Cr2NbN3 (P63/mmc)
functional: r²SCAN
density ρ: 6.95 g cm⁻³
energy relative to the most stable decomposition products: 7 meV/atom
atomization energy per atom: 5.64 eV per atom
density of states at the Fermi energy: 0.03 per eV per atom

zinc blende CdS (F-43m), temperature: 300
functional: r²SCAN
lattice thermal conductivity along the most conductive direction at room temperature (BTE, r2SCAN): 15.16 W m⁻¹ K⁻¹
κL (avg., isotopically pure, 300 K, r2SCAN-BTE): 16.00 W m⁻¹ K⁻¹
proportion of heat-carrying phonon scattering due to four-phonon interactions in an r2SCAN BTE calculation at room temperature: 32.4 %
Λ50 at room temperature (phonon BTE, r2SCAN): 168.5 nm
lattice thermal conductivity along the a axis at room temperature from the Boltzmann transport equation with r2SCAN: 15.16 W m⁻¹ K⁻¹
component of the lattice thermal conductivity tensor along b at room temperature (DFT-r2SCAN, BTE): 15.16 W m⁻¹ K⁻¹
expt.: CdS (greenockite, P63mc): thermal conductivity = 14 W/(m K) (in the basal plane)